Computed values

At the r²SCAN level, v_C^0 in rhombohedral Ta6C3N in R3, No. 146 (Wyckoff position 3a at (0, 0, 0.91), C-rich limit) shows a formation energy of 1.1 eV.
According to r²SCAN, a neutral B vacancy in FeCo2B in Pnma (B-rich) has a formation energy of 1.0 eV.
At the r2SCAN+U level, a neutral O vacancy in Y5Mo2O12 in C2 (site 4c at 0.16 0.25 0.08, O-rich) shows a formation energy of 4.6 eV.
According to r2SCAN+rVV10, v_Pt^0 in rhombohedral Pt2Te3 in R-3m, No. 166 (Wyckoff 6c, x = 0, y = 0, z = 0.15, platinum-rich) has a formation energy of 2.2 eV.
According to r²SCAN, a neutral Sr vacancy in cubic SrF2 in Fm-3m (Sr-rich) has a formation energy of 15.2 eV.
According to r²SCAN, v_S^0 in zinc blende BeS in F-43m, No. 216 (at the S-rich extreme) has a formation energy of 5.4 eV.
According to r²SCAN, a neutral Co vacancy in Ta4Co2C in Fd-3m (Co-rich) has a formation energy of 1.9 eV.
At the r²SCAN level, v_Au^0 in hexagonal LaAu2 in P6/mmm, No. 191 (at the Au-rich extreme) shows a formation energy of 1.4 eV.
According to r²SCAN, v_Cr^0 in cubic AgCr2S4 in Fd-3m, No. 227 (at the Cr-rich extreme) has a formation energy of 5.1 eV.
At the r²SCAN level, v_Zr^0 in rhombohedral Sr6CaZr(BO3)6 in R-3, No. 148 (at the Zr-rich extreme) shows a formation energy of 15.2 eV.
According to r²SCAN, v_O^0 in orthorhombic Ba2Bi2O7 in Imma, No. 74 (Wyckoff position 8h (0, 0.09, 0.29), in the O-rich limit) has a formation energy of 1.3 eV.
According to r²SCAN, v_Bi^0 in cubic BiPtSe in P2_13, No. 198 (at the Bi-rich extreme) has a formation energy of 2.0 eV.